First-principles data

gas-phase dissociation SeHMe → SeH + CH3
functional: r2SCAN-D4//ωB97X-D3(BJ)
remark: not checked against measurements
BDE(0 K): 2.48 eV

monoclinic hafnium oxide, C dopant on an O site (C(O)), S = 1/2 center of charge +3 and roughly C1 symmetry, on the O site coordinated by 3 Hf at 2.08 Å on average
functional: r2SCAN on HSE06 geometries
spin population summed over all C atoms: 0.54 electrons
spin population summed over all Hf atoms: 0.17 electrons
spin population summed over all O atoms: 0.29 electrons

bixbyite indium oxide in Ia-3, cubic, Si–Si complex (Si(In)–Si(In)), charge +2, on the In site with 6 O at 2.13 to 2.23 Å, atom: O with 1 Si at 1.69 Å and 2 In at 2.35 to 2.48 Å, 1.7 Å from the defect
functional: PBEsol ΔSCF on r2SCAN geometries
remark: such values missed their lab check
O 1s core-electron binding energy shift (ΔCEBE) relative to the pristine lattice: 1.02 eV

a shorted capacitor of wurtzite Al0.67Sc0.33N (0001) between Al(111) electrodes, 8 cation planes thick, ordered alloy with zigzag chains of the rarer cation, fcc Al strained to fit the film, abrupt single-domain model, with 2/3 N added for each outermost cation at its top interface, polarized away from the top interface
functional: PBEsol on r2SCAN+rVV10 geometries
remark: not checked against measurements; an electrode reconstructed; an electrode reconstructed in the reference capacitor
ΔΦ_Bn (top interface, vs. stoichiometric interface): -0.02 eV

CO adsorbed on the clean Si-Co-Si-terminated CoSi2(111) surface, not dissociated, surface concentration 0.91E14 cm-2
functional: RPBE
remark: not checked against measurements
E_ads (negative for stable adsorption): -1.37 eV

amorphous oxide with a metal composition of In:Ga:Zn = 3:1:2, Zn atom (neighbours O at 1.87, 1.97, 1.98 and 2.01 Å; nearest metal Zn at 2.85 Å), undefected host, quenched structure no. 5
functional: LAK ΔSCF on r2SCAN geometries
remark: not checked against measurements; a learned potential made the glass
Zn 2p binding energy relative to the average for zinc in the defect-free film: 0.01 eV

cubic gallium arsenide in F-43m, cubic, Ga_As substitutional defect at a 30° Shockley partial with As core, Burgers vector 1/6⟨112⟩, line along ⟨110⟩, glide plane (111), core structure: glide set, with its core atoms paired along the line, one defect per 16.0 Å of line
functional: HSE06 on r2SCAN geometries
remark: the same calculation in r2SCAN missed its lab check in Si; includes the potential of a charged line, which depends on the cell
segregation energy to the dislocation for charge state -1, sign chosen so that positive means attraction: 1.26 eV
segregation energy to the dislocation for charge state -2, sign chosen so that positive means attraction: 1.27 eV

bare Ru(0001), reaction C6H13S* + H2O → HexSH + OH* at a full inhibitor layer of hexanethiol (bound by HexSH → C6H13S* + ½ H2; 5.7 per nm²), 1.57 nm² cell, gas at 10 Pa
functional: transition-state theory on rev-vdW-DF2//r2SCAN+rVV10
remark: r2SCAN+rVV10 missed its lab check on layers' densities and losses; a higher saddle may lie on the way; the loss may only thin the layer
log10 of the net turnover frequency in s⁻¹ at 150 °C, neglecting competing reactions: -21.3
log10 of the net turnover frequency in s⁻¹ at 250 °C, neglecting competing reactions: -15.8
log10 of the net turnover frequency in s⁻¹ at 350 °C, neglecting competing reactions: -12.1
log10 of the net turnover frequency in s⁻¹ at 450 °C, neglecting competing reactions: -9.4

hexagonal YRh3B2 in P6/mmm, hexagonal, r2SCAN-optimized geometry
functional: r2SCAN + spin-orbit coupling
(ρ₀λ)_a, constant mean free path: 30.3 ×10⁻¹⁶ Ω m²
c-axis ρ₀λ figure of merit in the constant-mean-free-path approximation: 5.78 ×10⁻¹⁶ Ω m²
ρ×λ figure of merit (constant mean free path, from the isotropic average of the conductivity tensor): 12.6 ×10⁻¹⁶ Ω m²

hydroxylated (-111) surface of monoclinic ZrO2, with 4.5 bridging OH groups per nm², reaction [C4H11O3P]* + Ru(tmm)(CO)3 → [C4H11O3P]Ru(tmm)(CO)2* + CO (Ru(tmm)(CO)3 = tricarbonyl(trimethylenemethane)ruthenium) at a full inhibitor layer of butylphosphonic acid (bound by BuPO3H2 + OH* → PC4H10O3* + H2O; 4.5 per nm²), surface cell area 1.33 nm², p = 10 Pa
functional: transition-state theory on r2SCAN+rVV10
remark: not checked against measurements; an unconfirmed saddle; the reference layer relaxed to a lower form; with estimated vibrations
Arrhenius activation energy of the surface reaction starting from the adsorbed state at 250 °C: 2.07 eV
base-10 logarithm of the Arrhenius A factor for reaction from the adsorbed precursor state in s⁻¹ at 250 °C: 13.2
log10 of the surface reaction rate constant relative to the adsorbed state, k in s⁻¹, T = 250 °C: -6.8
log10 of the reverse rate constant in s⁻¹ at 250 °C: 9.7
log10 of the reactive uptake coefficient at 250 °C: -21.5

polar orthorhombic (Pca21) ZrO2 with Cd on 6.25% of the cation sites and compensating vacancies on 3.12% of the O sites, 0 GPa, Zr30Cd2O62 quasirandom supercell, single configuration
functional: r2SCAN+rVV10
remark: not checked against measurements
B_H: 202 GPa
modulus of rigidity (Hill average): 94 GPa

orthorhombic nickel monosilicide(0 1 1) slab in Pnma, orthorhombic, outer planes as cut: Ni2/Si2/Si2/Ni2 at depths of 0.0/0.8/1.7/2.5 Å, axes: 5.2 × 3.4 × 5.6 Å
functional: rev-vdW-DF2
remark: not checked against measurements
WF: 4.68 eV
experiment: NiSi (Pnma): work function = 4.7 eV

m-phase HfO2 (P21/c) containing yttrium at 6.25% and niobium at 6.25% of all cations, lattice-matched to the polar phase's (001) plane under -2% biaxial strain, own minimum-energy orientation, cation disorder from a single Hf28Y2Nb2O64 SQS
functional: DFT (LDA)
remark: not checked against measurements
shortest edge length of the pseudo-cubic unit cell: 4.889 Å
intermediate pseudocubic lattice parameter: 5.085 Å
largest pseudocubic lattice parameter: 5.301 Å

TaN(10-11) surface reaction Ta(NH3)Br4* → Ta(NH2)Br4* + H* (ε phase, N-terminated slab)
functional: rev-vdW-DF2
remark: this method missed its lab check; a reactant or product has no intact minimum
activation energy from the adsorbed reactant: 1.17 eV

MoH2F2 + F⁺ + 2e⁻ channel in the electron ionization of gas-phase MoH2F3
functional: ωB97M-V//ωB97X-D3(BJ)
remark: not checked against measurements; a ground state's spin is unsure
thermochemical reaction threshold ΔE(0 K): 21.74 eV

NH3 adsorbed on bare NiAl(110), coverage 1.08 per nm², intact
functional: RPBE
remark: the same calculation in r2SCAN+rVV10 missed its lab check
E_ads (negative for stable adsorption): -0.51 eV

gas-phase reaction Al(N(CH3)2)3 → Al(CH3NCH2)(N(CH3)2)2 + H
functional: optB88-vdW//PBE0-D3(BJ)
remark: not checked against measurements
enthalpy change for the reaction at 298 K: 365.4 kJ mol⁻¹

tetragonal LaPd2As2 in I4/mmm, tetragonal, r2SCAN-optimized geometry
functional: r2SCAN + spin-orbit coupling + Boltzmann transport with a constant mean free path
remark: the same calculation in r2SCAN missed its lab check
ordinary R_H at 295 K (H ∥ a, low-field limit, negative if electron-like): 4.04 ×10⁻¹⁰ m³/C
low-field ordinary Hall coeff. (295 K, B ∥ c, n-type negative): 2.14 ×10⁻¹⁰ m³/C
direction-averaged ordinary low-field Hall coefficient R_H at 295 K (negative for electrons): 3.41 ×10⁻¹⁰ m³/C

displacement of 2 H2O from [TiO(H2O)5]²⁺(aq) by C2H8O7P2(aq) to form [Ti(C2H7O7P2)(OH)(H2O)3]²⁺(aq), ligand, in any protonation state: 1-hydroxyethane-1,1-diphosphonate
functional: LC-ωPBE-D3(BJ)/SMD//B3LYP-D4 with no outer waters
remark: not checked against measurements, and ωB97M-V/SMD's mean absolute error on binding constants is 8.1 log units
log_10 K (25 °C): 4.6

a shorted capacitor of wurtzite GaN (0001) between Zr-ended ZrB2(0001) electrodes, 8 cation planes thick, AlB2-type ZrB2 strained to fit the film, abrupt single-domain model, planes counted from the interface that the polarization points away from
functional: r2SCAN+rVV10
remark: not checked against measurements
layer-projected DOS at the Fermi energy, cation layer 7: 0.0034 per eV per cation
layer-projected DOS at the Fermi energy, cation layer 8: 0.0044 per eV per cation

H/Si(001)-(2×1) (fully covered apart from the reacting sites), band of the bend of CH bonded to C and Si (the 2nd highest in wavenumber of 3 such; one mode per cell) at the reacting site after the step C2H2(g) → C2H2* (at the two atoms of one dimer (bare Si and bare Si)), cell area 2.4 nm²
functional: rev-vdW-DF2
remark: not checked against measurements; the product may have lower forms
integrated IR absorption intensity per cell, polarised along the surface normal: 0.0 km/mol

β-ZrF4(100) with one added ZrF4 unit, ligand transfer F* + Hacac → acac* + HF, which hands acac to the added Zr atom (originally bonded to 6 F), 1.54 nm² surface cell
functional: r2SCAN+rVV10
ZPE correction to E_ads before reaction: 0.04 eV

isolated system of one neutral chlorine atom and one neutral titanium atom, best candidate found for the electronic ground state
functional: scalar-relativistic r2SCAN
HOMO eigenvalue at an interatomic distance of 1.8 Å: -3.19 eV
HOMO eigenvalue at an interatomic distance of 2 Å: -3.62 eV

4H-silicon carbide, Ga dopant on a C site (Ga(C)), polytype 4H, site C_h, q = -1, N_def = 1E20 cm^-3, carrier scattering excluded, direction-averaged
functional: PBEsol (partly with r2SCAN force constants) + T-matrix and Boltzmann transport
remark: the same calculation in r2SCAN missed its lab check on dopants that give free carriers; the defect's scattering is probably a little low
lattice thermal conductivity reduction at room temperature: 62 %
added lattice thermal resistivity Δ(1/κ_L) at room temperature: 3.9 m K/kW